Simulation summary

* potassium niobium oxide (KNbO3) (Amm2, no. 38), neutral oxygen self-interstitial (O_i), 30-atom cell, from the pure elements: GGA-PBEsol ΔE_f 1.5 eV
* Ti5Te (Cmmm, no. 65), neutral interstitial oxygen atom (O_i), 36-atom cell, Ti-rich: BEEF-vdW (remark: doubtful: it includes the strain energy of another functional's geometry) ΔE_f -5.0 eV
* Pt7Ge (Fm-3m), neutral Ge-on-Pt antisite (next to 12 Pt), 32-atom cell, Pt-rich: rMS-RPBEl ΔE_f 0.6 eV
* Ba2GaAl4Si3 (P-4m2, no. 115), neutral gallium-on-aluminum antisite (Ga_Al) (site 2 of 3), 30-atom cell, from the pure elements: MACE-MPA-0 (machine-learned potential) ΔE_f -0.1 eV
* InAl2N3 (Cc, no. 9), neutral nitrogen vacancy (V_N) (site 1 of 3), 36-atom cell, from the pure elements: r2SCAN+D4 ΔE_f 4.0 eV
* CaCu8As4 (I4/m, no. 87), neutral copper vacancy (V_Cu) (11-fold site), 26-atom cell, from the pure elements: GGA-PBEsol (remark: doubtful: it relaxed to a cell whose proportions differ from the given one's by over 8%) ΔE_f 0.5 eV
* TaCoAl5 (P4/mmm, no. 123), neutral tantalum vacancy (V_Ta), 28-atom cell, from the pure elements: SCAN+rVV10 (remark: doubtful: it includes the strain energy of another functional's geometry) ΔE_f 0.2 eV
* CuGa5 (I4/mcm, no. 140), neutral gallium vacancy (V_Ga) (10-fold site), 24-atom cell, Cu-rich: GGA-PBEsol ΔE_f 0.0 eV